Simulation summary

| Compound | Symmetry | Method | Static dielectric constant | experiment |
|---|---|---|---|---|
| rock-salt BaO | Fm-3m | DFT-r2SCAN | 59 | static permittivity = 34 (298 K) |
| Na2Ti3O7 | P21/m | r2SCANh | 25 | - |
| SrCaO2 | P4/mmm | r2SCAN0 | 20 | - |
| LuV2O6 | P-1 | r2SCAN+U, with HSE06's ε∞ | 18 | - |
| Rb2W(O2)4 | R-3c | r2SCANh | 6 | - |
| Gd3InO6 | R-3 | r2SCAN+rVV10, with HSE06's ε∞ | 12 | - |
| InAs | - | HSEsol | 15 | static permittivity = 14.6 (sphalerite) |
| CrSnSbO6 | P42nm | r2SCAN+U, with HSE06's ε∞ | 10 | - |
| CdZn4Se5 | I-4 | HSEsol | 9 | - |
| Sr2HfO4 | P42/ncm | PBE0 | 20 | - |
| Ca3MgSe4 | P4/mmm | HSEsol | 28 | - |
| Sr2Zr7O16 | R-3 | DFT-HSE06 | 20 | - |
| tetragonal LaVO4 | - | DFT-HSE06 | 12 | - |
| Zr2Se3S3 | Pm | r2SCAN+rVV10 | 12 | - |
| Cu2MnSiS4 | I-4 | r2SCAN, with HSE06's ε∞ | 8 | - |
| Sr2Zn2As3 | C2/m | DFT-r2SCAN | 19 | - |
| MgZn4O5 | Cmc21 | r2SCANh | 8 | - |
| MgHgO2 | R-3m | HSEsol | 8 | - |
| NaCaP | P-62m | r2SCAN0 | 17 | - |
| LiLuF4 | I41/a | PBE0 | 8 | - |
| In2TiO5 | Pnma | DFT-r2SCAN | 23 | - |
| Ba4SbCl5 | Immm | HSEsol | 9 | - |
| Hg2WO4 | C2/c | r2SCANh | 15 | - |
| orthorhombic SiAs2 | - | r2SCAN+rVV10 | 11 | - |